DFT results

crystal  case  theory  remark  initial-state contribution to the O 1s binding energy shift from the average over O atoms in the defect-free film [eV]  initial-state contribution to the O 1s binding energy shift, referenced to the same atom with no defect present [eV]
amorphous oxide with a metal composition of In:Ga:Zn = 1:3:2  O atom (neighbours Ga at 1.82 Å (which has 4 O), Zn at 1.90 Å (4 O), In at 2.18 Å (5 O); 3.05 Å from the defect) at an O vacancy (charge 0; the missing O was bonded to 2 Ga and 1 Zn; nearest metals Ga at 1.7 Å, Ga at 1.7 Å, Zn at 2.8 Å, Ga at 3.2 Å and Ga at 3.3 Å)  DFT (r2SCAN)  not checked against measurements; a learned potential made the glass; with the core hole its sign may differ  -0.30  -0.24
amorphous oxide with a metal composition of In:Ga:Zn = 3:2:1  O atom (bonded to 2 Ga and 1 Zn; 3.88 Å from the defect) at an O vacancy with one H 2.9 Å away (charge -1; as H on metal; the missing O was bonded to 1 In, 1 Ga and 2 Zn; the metals nearest to the vacant site are Ga at 1.7 Å, In at 1.9 Å, Zn at 2.2 Å, Zn at 2.3 Å and In at 3.6 Å)  DFT (r2SCAN)  not checked against measurements; a learned potential made the glass; it may ionize in a larger cell; metals trap two of the electrons, and in HSE06 such forms are almost never as stable as charge +1; without the cell's charged background, about 0.2 eV higher per unit of positive charge; with the core hole its sign may differ  -0.52  0.01
amorphous oxide of Ga and Zn in the atomic ratio 2:1  O atom (bonded to 1 Ga and 2 Zn; to 1 Ga and 3 Zn without the defect; 2.82 Å from the defect) at an O vacancy holding two H (charge +2; as one H on metal and a hydroxyl; the missing O was bonded to 2 Ga and 1 Zn; nearest metals Zn at 1.7 Å, Ga at 1.8 Å, Ga at 3.1 Å, Ga at 3.3 Å and Ga at 3.3 Å)  DFT (r2SCAN)  not checked against measurements; a learned potential made the glass; includes a lasting rearrangement of the glass; without the cell's charged background, about 0.2 eV higher per unit of positive charge; with the core hole its sign may differ  -0.47  -0.35
amorphous oxide of Ga and Zn in the atomic ratio 1:5  O atom (bonded to 1 Ga and 3 Zn; 3.77 Å from the defect) at interstitial H (charge -1; as a hydroxyl; nearest metals Zn at 2.4 Å, Zn at 2.5 Å, Zn at 2.5 Å, Zn at 2.8 Å and Zn at 3.1 Å)  DFT (r2SCAN)  not checked against measurements; a learned potential made the glass; it may ionize in a larger cell; metals trap two of the electrons, and in HSE06 such forms are almost never as stable as charge +1; without the cell's charged background, about 0.2 eV higher per unit of positive charge; with the core hole its sign may differ  0.22  -0.05
amorphous In2O3  O atom (bonded to 3 In; 3.11 Å from the defect) at an O vacancy (charge +2; the missing O was bonded to 3 In; nearest metals In at 2.1 Å, In at 2.2 Å, In at 2.5 Å, In at 3.4 Å and In at 3.8 Å)  DFT (r2SCAN)  not checked against measurements; a learned potential made the glass; without the cell's charged background, about 0.2 eV higher per unit of positive charge; with the core hole its sign may differ  0.48  0.32
amorphous oxide with a metal composition of In:Ga:Zn = 1:1:2  O atom (bonded to 1 In, 1 Ga and 2 Zn; 2.75 Å from the defect) at an O vacancy holding one H (charge -1; as H on metal; the missing O was bonded to 2 In and 2 Zn; nearest metals Zn at 1.9 Å, In at 2.1 Å, Zn at 2.7 Å, In at 3.0 Å and Ga at 3.2 Å)  DFT (r2SCAN)  not checked against measurements; a learned potential made the glass; metals trap two of the electrons, and in HSE06 such forms are almost never as stable as charge +1; without the cell's charged background, about 0.2 eV higher per unit of positive charge; with the core hole its sign may differ  0.49  0.26
non-crystalline Ga2O3  O atom (bonded to 3 Ga; 2.95 Å from the defect) at an O vacancy holding one H (charge +1; as H on metal; the missing O was bonded to 3 Ga; nearest metals Ga at 1.7 Å, Ga at 2.1 Å, Ga at 2.3 Å, Ga at 3.3 Å and Ga at 3.3 Å)  DFT (r2SCAN)  not checked against measurements; a learned potential made the glass; without the cell's charged background, about 0.2 eV higher per unit of positive charge; with the core hole its sign may differ  0.37  -0.02
amorphous In-Ga-Zn oxide (In:Ga:Zn = 3:1:2)  O atom (bonded to 2 In, 1 Ga and 1 Zn; 2.71 Å from the defect) at an O vacancy with one H 2.3 Å away (charge -1; as H on metal; the missing O was bonded to 3 In and 1 Ga; the metals nearest to the vacant site are Ga at 1.8 Å, In at 2.1 Å, In at 2.3 Å, In at 2.7 Å and Zn at 3.0 Å)  DFT (r2SCAN)  not checked against measurements; a learned potential made the glass; the structure isn't a minimum in HSE06; it may ionize in a larger cell; metals trap two of the electrons, and in HSE06 such forms are almost never as stable as charge +1; without the cell's charged background, about 0.2 eV higher per unit of positive charge; with the core hole its sign may differ  -0.31  0.14
amorphous In-Zn oxide (In:Zn = 5:1)  O atom (bonded to 4 In; 3.41 Å from the defect) at interstitial H (charge -1; as a hydroxyl; nearest metals In at 2.6 Å, In at 2.8 Å, In at 2.8 Å, In at 2.8 Å and In at 2.8 Å)  DFT (r2SCAN)  not checked against measurements; a learned potential made the glass; it may ionize in a larger cell; metals trap two of the electrons, and in HSE06 such forms are almost never as stable as charge +1; includes a lasting rearrangement of the glass; without the cell's charged background, about 0.2 eV higher per unit of positive charge; with the core hole its sign may differ  0.09  0.08
amorphous oxide with a metal composition of In:Ga:Zn = 1:2:1  O atom (bonded to 1 In and 2 Ga; 3.92 Å from the defect) at interstitial H (charge +1; as a hydroxyl; nearest metals Ga at 2.4 Å, Ga at 2.5 Å, In at 2.6 Å, Ga at 2.7 Å and In at 3.0 Å)  DFT (r2SCAN)  not checked against measurements; a learned potential made the glass; without the cell's charged background, about 0.2 eV higher per unit of positive charge; with the core hole its sign may differ  0.04  0.12
amorphous oxide with a metal composition of In:Ga:Zn = 5:1:3  O atom (bonded to 1 In, 1 Ga and 2 Zn; 2.81 Å from the defect) at an O vacancy with one H 2.5 Å away (charge -1; as H on metal; the missing O was bonded to 2 In, 1 Ga and 1 Zn; the metals nearest to the vacant site are In at 1.8 Å, In at 1.9 Å, In at 2.7 Å, In at 3.3 Å and Ga at 3.6 Å)  DFT (r2SCAN)  not checked against measurements; a learned potential made the glass; it may ionize in a larger cell; metals trap two of the electrons, and in HSE06 such forms are almost never as stable as charge +1; without the cell's charged background, about 0.2 eV higher per unit of positive charge; with the core hole its sign may differ  0.39  0.12
amorphous oxide of In and Zn in the atomic ratio 1:2  O atom (bonded to 1 In and 3 Zn; 2.91 Å from the defect) at interstitial H (charge -1; as H on metal; nearest metals Zn at 1.8 Å, In at 1.9 Å, In at 2.3 Å, Zn at 2.8 Å and Zn at 3.2 Å)  DFT (r2SCAN)  not checked against measurements; a learned potential made the glass; usually not the lowest form at this charge; includes a lasting rearrangement of the glass; without the cell's charged background, about 0.2 eV higher per unit of positive charge; with the core hole its sign may differ  0.35  0.09